compound & symmetry & case & method & result \\
\hline
SrLa2Te2F4 & I4/mmm & on the lattice of SrLa2Se2F4 & r²SCAN+SOC & calculated smallest direct gap 0.591 eV \\
Mg3ZnO4 & P3m1 & +2% uniaxial strain along [0001] & BLYP & calculated smallest direct gap 2.204 eV \\
hexagonal BaMgSe$_2$ & P6$_3$/mmc & - & HSE12+SOC & calculated smallest direct gap 2.849 eV; hole mass (harmonic mean over directions) 0.373 m_e; shear modulus (Hill average) 23.57 GPa; Young's modulus (Hill average) 60.95 GPa; elastic constant C11 73.70 GPa; elastic constant C12 38.28 GPa \\
trigonal Pb$_5$HgSe$_3$Te$_3$ & P3m1 & - & PBEsol0 & calculated smallest direct gap 1.542 eV \\
orthorhombic Al$_5$P$_2$As$_2$Sb & Imm2 & - & DFT-r2SCAN & calculated smallest direct gap 1.348 eV \\
monoclinic RaS$_2$ & C2/c & +1.6% biaxial strain in the (001) plane, other dimensions held & optB86b-vdW & calculated smallest direct gap 1.823 eV \\
monoclinic CuAgB$_2$S$_2$Se$_2$ & C2 & +0.8% biaxial strain in the (010) plane & DFT-HSE06 & calculated smallest direct gap 2.796 eV \\
MgNa2SnSSe3 & Cm & - & DFT-HSE06 & calculated smallest direct gap 2.182 eV \\